{"compound": "triclinic CuIn₃Se₅", "space_group": "P1", "method": "DFT (r2SCAN)", "density [g/cm³]": 5.41, "energy above competing phases [meV/atom]": 5, "cohesive energy [eV/atom]": 3.27}
{"compound": "orthorhombic Pd₃Pb₂Sb(100) surface", "space_group": "Cmc2₁", "method": "r²SCAN+rVV10", "work function [eV]": 4.12}
{"compound": "trigonal LaHfSbO₆", "space_group": "P312", "method": "DD-r²SCANH with spin-orbit coupling", "calculated band gap [eV]": 6.44}
{"compound": "orthorhombic Sr₄NiZn₃", "space_group": "Pmm2", "method": "DFT (r2SCAN)", "volume [Å³ per atom]": 29.9}
{"compound": "orthorhombic HoMn₂PN", "space_group": "Cmcm", "method": "DFT (r2SCAN)", "remark": "4f moments left out", "largest atomic moment [μB]": 2.72, "magnetisation [T]": 0.00, "size of the spin polarisation at Fermi level [%]": 0.00, "lead of parallel spins over the best other order [meV per magnetic atom]": -181}
{"compound": "CuZn3InS5", "space_group": "C2221", "method": "r²SCANh", "net magnetic moment [μB per atom]": 0.00}
{"compound": "Fe7Ni5", "space_group": "Cmmm", "system": "(061) surface", "method": "DFT (r2SCAN)", "surface energy [J/m²]": 2.27}
{"compound": "monoclinic PrSeBr", "space_group": "P2₁/c", "method": "AMSET (on r²SCAN's bands)", "mobility of electrons in the photodiode [cm²/(V s)]": 12.4, "mobility of holes in the photodiode [cm²/(V s)]": 6.6}